Simulation summary

transition-state theory on rev-vdW-DF2//r²SCAN+rVV10 (no better than guessing on published processes) gives the initial uptake of tetrakis(dimethylamido)hafnium after the inhibitor 1,3-diisopropylimidazol-2-ylidene (100 Pa; a full layer wherever it stays) on bare W(110) versus amorphous Si3N4 with 4.3 NH2 and 4.3 NH per nm² (precursor at 10 Pa) (remark: this method missed its lab check on sticking probabilities; first steps on ideal surfaces, not a film's selectivity; one patch of a glass that a learned potential made; the slab has a lower form; this approach missed its lab check on selectivity; uptake on W(110) may be too high) a log10 of the uptake rate on W(110) over that on Si3N4 (150 °C) of -2.9, a log10 of the uptake rate on W(110) over that on Si3N4 (250 °C) of -2.4 and a log10 of the uptake rate on W(110) over that on Si3N4 (350 °C) of -2.0.